{"formula": "Ba2TiTaO6", "sg": "Immm", "xc": "r2SCAN+U", "Ti quadrupolar coupling magnitude [MHz]": 44.3, "highest Ti NQR frequency [MHz]": 9.38, "Vzz(Ta) [×10²¹ V/m²]": -3.85, "η of the EFG at Ta": 0.40, "Ta quadrupolar coupling magnitude [MHz]": 295, "highest Ta NQR frequency [MHz]": 62.1}
{"formula": "CrVS3", "sg": "P21/m", "xc": "DFT-r2SCAN", "V quadrupolar coupling magnitude [MHz]": 3.28, "highest V NQR frequency [MHz]": 0.672}